Simulation summary

According to r2SCAN+D3(BJ), a neutral vacancy on the oxygen sublattice (V_O) (site 2 of 2) in As2OS2 [P1] (supercell of 30 atoms) has a mean outward shift of the defect site's first shell of neighbours of -0.243 Å and a largest shift of a host atom of 0.595 Å.
At the r²SCAN level, a neutral germanium antisite on the tin site (Ge_Sn) in Yb2SnGe2 [P4/mbm] (supercell of 30 atoms) shows a mean outward shift of the defect site's first shell of neighbours of -0.054 Å and a largest shift of a host atom of 0.057 Å.